c-boron nitride, B-site Be neighboring N-site C (BeB–CN), charge -1, spin 1/2, about C3v symmetry / PBEsol on HSE06 geometries / net spin on all the B atoms 0.07 electrons / net spin on all the Be atoms 0.14 electrons / net spin on all the C atoms 0.50 electrons / net spin on all the N atoms 0.30 electrons